Computed values

[Cu(C$_{5}$HF$_{6}$O$_{2}$)(H$_{2}$O)$_{4}$]⁺ + e⁻ ⇌ [Cu(C$_{5}$HF$_{6}$O$_{2}$)(H$_{2}$O)$_{2}$] + 2 H$_{2}$O couple in water, ligand, in any protonation state: hexafluoroacetylacetonate | ωB97M-V/SMD//B3LYP-D4 with no outer waters and a literature proton hydration energy (remark: this method missed its lab check; the method's mean absolute error on like measurements is 0.49 V) | standard reduction potential vs SHE 0.47 V
aqueous [MoOF(OH)$_{3}$(H$_{2}$O)]⁻ + H⁺ + e⁻ → [MoF(OH)$_{4}$(H$_{2}$O)]⁻ | LC-ωPBE-D3(BJ)/SMD//B3LYP-D4 with no outer waters (remark: the same calculation in ωB97M-V/SMD missed its lab check; the method's mean absolute error on like measurements is 0.44 V) | standard reduction potential vs SHE -0.42 V
2-electron reduction of aqueous [As(C$_{6}$H$_{4}$O$_{2}$)(OH)$_{4}$]⁻ to [AsO(C$_{6}$H$_{4}$O$_{2}$)]⁻ with uptake of 2 H⁺ and loss of 3 H$_{2}$O, ligand, in any protonation state: catecholate | ωB97M-V/SMD//B3LYP-D4 with 12 explicit outer waters plus a DLPNO-CCSD(T) correction found without them (remark: the method's mean absolute error on like measurements is 0.08 V) | standard reduction potential vs SHE 0.67 V
2-electron reduction of aqueous [Sn(C$_{6}$H$_{4}$O$_{2}$)(OH)$_{3}$(H$_{2}$O)]⁻ to [Sn(C$_{6}$H$_{4}$O$_{2}$)(OH)]⁻ with uptake of 2 H⁺ and loss of 3 H$_{2}$O, ligand, in any protonation state: catecholate | ωB97M-V/C-PCM//B3LYP-D4 with no outer waters (remark: the same calculation in ωB97M-V/SMD missed its lab check) | standard reduction potential vs SHE 0.21 V
aqueous half-reaction [Ru(NH3)5(H2O)2]⁴⁺ + e⁻ ⇌ [Ru(NH3)5(H2O)]³⁺ + H2O | PBE0-D3(BJ)/SMD//B3LYP-D4 with 12 explicit outer waters (remark: the method's mean absolute error on like measurements is 0.19 V) | standard reduction potential vs SHE 2.00 V
the aqueous half-reaction [WO2F2(OH)2]²⁻ + H⁺ + e⁻ ⇌ [WOF2(OH)3]²⁻ | PBE0-D3(BJ)/SMD//B3LYP-D4 with 12 explicit outer waters (remark: the method's mean absolute error on like measurements is 0.19 V; a structure keeps a stray imaginary mode) | standard reduction potential vs SHE -0.44 V
aqueous half-reaction [TeOF2(OH)3]⁻ + 2 H⁺ + 2 e⁻ ⇌ [TeF2(OH)3]⁻ + H2O | ωB97M-V/SMD//B3LYP-D4 with 12 explicit outer waters (remark: the method's mean absolute error on like measurements is 0.19 V) | standard reduction potential vs SHE 1.09 V
electrode half-reaction [VOF$_{2}$(H$_{2}$O)$_{3}$] + H⁺ + e⁻ = [VF$_{2}$(OH)(H$_{2}$O)$_{3}$] in water | r²SCAN-D4/SMD//B3LYP-D4 with 12 explicit outer waters (remark: the method's mean absolute error on like measurements is 0.30 V) | standard reduction potential vs SHE 0.13 V
the aqueous half-reaction [VOF(OH)(H2O)3] + H⁺ + e⁻ ⇌ [VF(OH)2(H2O)3] | r²SCAN-D4/SMD//B3LYP-D4 with 12 explicit outer waters (remark: the method's mean absolute error on like measurements is 0.30 V; a structure keeps a stray imaginary mode) | standard reduction potential vs SHE 0.14 V
reduction of neutral [WO$_{2}$Cl(OH)(H$_{2}$O)$_{2}$] to the monoanion [WOCl(OH)$_{3}$(H$_{2}$O)]⁻ in water | r²SCAN-D4/SMD//B3LYP-D4 with 12 explicit outer waters (remark: the method's mean absolute error on like measurements is 0.30 V) | standard reduction potential vs SHE -0.75 V
the aqueous half-reaction [SnCl2(H2O)4]²⁺ + 2 e⁻ ⇌ [SnCl2(H2O)] + 3 H2O | ωB97M-V/C-PCM//B3LYP-D4 with no outer waters and a literature proton hydration energy (remark: the same calculation in ωB97M-V/SMD missed its lab check) | standard reduction potential vs SHE 1.28 V
aqueous half-reaction [TeOF$_{5}$(OH)]²⁻ + 2 H⁺ + 2 e⁻ → [TeF$_{5}$(OH)]²⁻ + H$_{2}$O | ωB97M-V/C-PCM//B3LYP-D4 with no outer waters (remark: the same calculation in ωB97M-V/SMD missed its lab check) | standard reduction potential vs SHE 1.29 V
electrode half-reaction [WOF$_{3}$(OH)(H$_{2}$O)] + H⁺ + e⁻ = [WOF$_{3}$(H$_{2}$O)$_{2}$] in water | ωB97M-V/C-PCM//B3LYP-D4 with no outer waters (remark: the same calculation in ωB97M-V/SMD missed its lab check) | standard reduction potential vs SHE -0.29 V
aqueous half-reaction [Ni(H2O2)(O2)(H2O)4]⁺ + e⁻ ⇌ [Ni(HO2)2(H2O)4], ligand, in any protonation state: peroxide | r²SCAN-D4/SMD//B3LYP-D4 with no outer waters and a literature proton hydration energy (remark: the same calculation in ωB97M-V/SMD missed its lab check; the method's mean absolute error on like measurements is 0.26 V; a ligand is largely a radical, so the oxidation state is only formal) | standard reduction potential vs SHE 0.07 V
the aqueous half-reaction [PtCl(OH)3(H2O)2] + 2 e⁻ ⇌ [PtCl(OH)3]²⁻ + 2 H2O | r²SCAN-D4/SMD//B3LYP-D4 with no outer waters and a literature proton hydration energy (remark: the same calculation in ωB97M-V/SMD missed its lab check; the method's mean absolute error on like measurements is 0.26 V) | standard reduction potential vs SHE 0.28 V
aqueous half-reaction [WOF2(OH)2]⁻ + H2O + e⁻ ⇌ [WF2(OH)4]²⁻ | r²SCAN-D4/SMD//B3LYP-D4 with no outer waters and a literature proton hydration energy (remark: the same calculation in ωB97M-V/SMD missed its lab check; the method's mean absolute error on like measurements is 0.26 V) | standard reduction potential vs SHE -1.97 V
electrode half-reaction [WOF$_{3}$(H$_{2}$O)$_{2}$] + H⁺ + e⁻ = [WF$_{3}$(OH)(H$_{2}$O)$_{2}$] in water | r²SCAN-D4/SMD//B3LYP-D4 with no outer waters (remark: the same calculation in ωB97M-V/SMD missed its lab check; the method's mean absolute error on like measurements is 0.26 V) | standard reduction potential vs SHE -1.03 V
the aqueous half-reaction [TiF3(OH)2]⁻ + e⁻ ⇌ [TiF3(OH)2]²⁻ | r²SCAN-D4/SMD//B3LYP-D4 with no outer waters and a literature proton hydration energy (remark: the same calculation in ωB97M-V/SMD missed its lab check; the method's mean absolute error on like measurements is 0.26 V) | standard reduction potential vs SHE -2.01 V
couple [WO$_{2}$Cl$_{2}$(OH)(H$_{2}$O)]⁻(aq)/[WOCl$_{2}$(OH)$_{3}$]²⁻(aq) | r²SCAN-D4/SMD//B3LYP-D4 with no outer waters and a literature proton hydration energy (remark: the same calculation in ωB97M-V/SMD missed its lab check; the method's mean absolute error on like measurements is 0.26 V) | standard reduction potential vs SHE -1.09 V
aqueous half-reaction [GeCl2(OH)2(H2O)] + 2 e⁻ ⇌ [GeCl2(OH)2]²⁻ + H2O | LC-ωPBE-D3(BJ)/SMD//B3LYP-D4 with no outer waters and a literature proton hydration energy (remark: the same calculation in ωB97M-V/SMD missed its lab check; the method's mean absolute error on like measurements is 0.44 V) | standard reduction potential vs SHE -0.60 V